Simulation summary

PET-OMAD-S (machine-learned potential) predicts that monoclinic Hg2BaCs2S4 in C2/m, no. 12 has a shear modulus (Hill average) of 11.53 GPa, a Young's modulus (Hill average) of 29.15 GPa, a highest zone-centre vibration of the computed cell of 275.9 cm⁻¹, a Poisson's ratio (Hill average) of 0.265, a longitudinal speed of sound in a polycrystal of 2.548 km/s and a transverse speed of sound in a polycrystal of 1.442 km/s.
rev-vdW-DF2 gives Cd substituting for In (11-fold site) in Sc3Ni2In4 in P-6 (1 in 12) a density of states within about 0.4 eV of the Fermi level of 0.470 states/eV per atom.
HSE06+D3(BJ) predicts that a 2D form of rhombohedral TaBSe in R-3m, no. 166 (1 layer thick) has a density of states within about 0.2 eV of the Fermi level of 0.155 states/eV per atom.
sX-LDA predicts that the (11-20) surface of trigonal Pb2SrTe3 in P-3m1, no. 164 (slab thickness = 6.9 Å) (remark: doubtful: it includes the strain energy of another functional's geometry) has a surface energy of 0.6 J/m².
MVS gives Hf substituting for Al in AgAlTe2 in I-42d (1 in 10) a net spin moment of the cell of 1.004 μB and a largest spin moment on one atom of 0.616 μB.
r²SCAN predicts that the (11-20) surface of Li4SrAs2 in R-3m (10.9 Å film) has a surface energy of 0.8 J/m².
PBEsol gives the (100) surface of monoclinic Cu6Ni5 in C2/m, no. 12 (slab thickness = 12.2 Å) a surface energy of 2.6 J/m².
LDA gives cubic Ca6Si2NF in Fm-3m, no. 225 a volume of 20 Å³ per atom.
PBEsol predicts that a neutral Zr vacancy (site 1 of 2) in Zr2O in P312 (36-atom cell, Zr-rich) has a formation energy of 2.6 eV.
SOGGA gives a neutral C interstitial in CaLa4Te5 in I4/m (30-atom cell, from the pure elements) (remark: doubtful: it includes the strain energy of another functional's geometry) a formation energy of 1.4 eV.
OFR2 predicts that a neutral Sr vacancy in tetragonal GaCuSrN in P4/nmm, no. 129 (32-atom cell, chemical potentials of the pure elements) (remark: doubtful: it includes the strain energy of another functional's geometry) has a formation energy of 4.4 eV.
TM gives the (101) surface of tetragonal RuK2Cl4Br2 in I4/mmm, no. 139 (slab thickness = 11.4 Å) a density of states within about 0.2 eV of the Fermi level of 0.377 states/eV per atom, a spin polarisation near the Fermi level of -99.92 % and a largest spin moment on one atom of 1.467 μB.
PBEsol gives monoclinic Ti2TaSi3 in P2/m, no. 10 an elastic Debye temperature of 408.9 K.
MACE-MPA-0 (machine-learned potential) gives Y incorporated on the La sublattice (3-fold site) in orthorhombic SnPt2La5 in Fmmm, no. 69 (sublattice concentration 1/20) a substitution energy of 0.0 eV.
vdW-DF3-opt1 gives rhombohedral CsIBr2 in R-3m, no. 166 a calculated smallest direct gap of 1.954 eV.
optB88-vdW predicts that V substituting for Hf (10-fold site) in Hf3Te2 in I4/mmm (1 in 15) has a density of states within about 0.4 eV of the Fermi level of 0.591 states/eV per atom.
r2SCAN+rVV10 gives the (100) surface of orthorhombic Ni2CoVSi5 in Imm2, no. 44 (slab thickness = 3.8 Å) an electron affinity of 4.6 eV.
SCAN+rVV10 predicts that a neutral O vacancy (2-fold site) in KBiO3 in Pn-3 (60-atom cell, from the pure elements) (remark: doubtful: it includes the strain energy of another functional's geometry) has a formation energy of 2.0 eV.
vdW-DF-cx predicts that the (10-10) surface of hexagonal GaCuMn in P-62m, no. 189 (slab thickness = 14.1 Å) has a magnetic moment of 1.1 μB per atom.
MS-B86bl gives a neutral Sc-on-Cu antisite in ScRhCu4 in F-43m (24-atom cell, from the pure elements) (remark: doubtful: it includes the strain energy of another functional's geometry) a formation energy of 0.3 eV.
r²SCAN predicts that a neutral Zr vacancy (site 1 of 3) in Zr10Ga6C in P-31m (34-atom cell) has a density of states within about 0.4 eV of the Fermi level of 0.783 states/eV per atom.
r²SCAN gives the (10-11) surface of hexagonal Cu2Nb in P6/mmm, no. 191 (slab thickness = 10.5 Å) a mean distance to the nearest neighbour of 2.474 Å, a distance between the film's outermost nuclei of 8.942 Å and a shortest distance between two atoms of 2.458 Å.
SG4 predicts that a (001) film of AuBi (about 12 Å thick) has a density of states within about 0.2 eV of the Fermi level of 0.481 states/eV per atom.
HSE06 predicts that Ba substituting for La in SrLa2O4 in Cmcm (25% Ba) has a calculated widest gap near the Fermi level of 2.611 eV, a calculated gap between filled and empty levels of 1.282 eV, a net spin moment of the cell of 1 μB and a largest spin moment on one atom of 0.556 μB.
PBEsol predicts that the (010) surface of orthorhombic ordered Si0.5Ge0.25Sn0.25 in Fmm2, no. 42 (d_slab = 14.5 Å, hydrogen termination) has an ionization energy of 4.2 eV.
LDA predicts that Re incorporated on the Cu sublattice (site 1 of 2) in famatinite Cu3SbS4 (sublattice concentration 1/12) (remark: doubtful: it includes the strain energy of another functional's geometry) has a substitution energy of 1.1 eV.
B1WC predicts that Cl substituting for O (site 3 of 3) in Y2ZrO5 in C2/c (1 in 20) has a calculated widest gap near the Fermi level of 3.877 eV, a calculated gap between filled and empty levels of 1.507 eV, a net spin moment of the cell of 1 μB and a largest spin moment on one atom of 0.288 μB.
r2SCAN+SOC gives Lu substituting for Sc in Sc2TiB6 in P-31m (1 in 12) a density of states within about 0.4 eV of the Fermi level of 0.255 states/eV per atom.
MS0 gives Pb incorporated on the As sublattice in tetragonal ordered LaIr2As0.5P1.5 in P-4m2, no. 115 (sublattice concentration 1/4) (remark: doubtful: it includes the strain energy of another functional's geometry) a substitution energy of 3.1 eV.
r2SCAN+SOC predicts that vanadium incorporated on the Ti sublattice in tetragonal RuTi2 in I4/mmm, no. 139 (sublattice concentration 1/18) has a density of states within about 0.4 eV of the Fermi level of 0.902 states/eV per atom.
MACE-MPA-0 (machine-learned potential) predicts that monoclinic ordered MnAl0.75Ga2.25 in P2/m, no. 10 has a shear modulus (Hill average) of 45.60 GPa, a Young's modulus (Hill average) of 116.1 GPa, a highest zone-centre vibration of the computed cell of 291.7 cm⁻¹, an energy of mixing from MnGa3 and MnAl3 in the P42/mnm structure of 14.46 meV/atom, a Poisson's ratio (Hill average) of 0.273 and a longitudinal speed of sound in a polycrystal of 5.012 km/s.
LDA gives the (110) surface of TaRuCoZn in F-43m (16.9 Å film) a work function of 4.9 eV.